Simulation summary

Q: What does PBEsol ΔSCF on r²SCAN+rVV10 geometries give for a surface Hf atom (bonded to 6 O, and to N of the adsorbate; 1.5 Å below the adsorbate-free surface's top heavy atom) beside the adsorbed product of the step O-H* + Ta(NMe2)5 → O-Ta(NMe2)4* + HNMe2 on amorphous HfO2 with 6.7 OH groups/nm² (coverage 0.84 × 10¹⁴ cm⁻²) (remark: its lab check passed, but had no case like this; one small patch, and a learned potential made the glass; its calibration, in a metal, may not carry over; the product may have lower forms; less sure for a transition metal in a compound)?
A: The Hf 4f7/2 core-level binding energy (CLBE, from the surface's pre-adsorption vacuum level, aligned to one measured peak) is 20.62 eV.